Calculations on I4/mmm In(101) on P4/nmm LaSF(101), fit 3 with r²SCAN+rVV10 (remark: this method failed a lab check: work of separation) yield a W<sub>sep</sub> of 0.512 J/m^2.

Calculations on CdBr<sub>2</sub>(0001) (P6<sub>3</sub>mc) [4H polytype] grown on Al<sub>2</sub>O<sub>3</sub>(0001) (R-3c) with r²SCAN+rVV10 with HSE06 band edges yield a VBO (film − the substrate) of -0.792 eV and a CBO (film − the substrate) of -5.10 eV.